First-principles data

mBJ gives Sr2AlNbO6 [P4/mmm, no. 123] (remark: doubtful) an electron effective mass m* of 0.51 m_e.